Simulation summary

When a surface Cu atom (bonded to 8 Cu, and to C and Al of the adsorbate; 0.1 Å above the adsorbate-free surface's top heavy atom) beside the adsorbed product of the step AlMe* → Al* + Me* (earlier: AlMe3 monomer dissociates at its bond to Me, then the fragment gives Me to the face) on bare Cu(111) slab (adsorbate coverage of 1.14 per nm²) is calculated with r2SCAN on r2SCAN+rVV10 geometries (remark: the product may have lower forms), the Bader charge of Cu (ground state) is -0.04 e and the Bader charge of Cu (with the core hole, counting its charge) is 0.49 e.